compound  symmetry  case  method  calculated E_gap [eV]
NbHfCN  No. 160  +4.5% equibiaxial strain in (0001), other strain components zero  GGA-PBEsol  0.00
ordered Ga0.75Al0.25P0.25As0.75  No. 38  uniaxial strain ∥ [010]: +1.6%  HSE06@PBE  1.34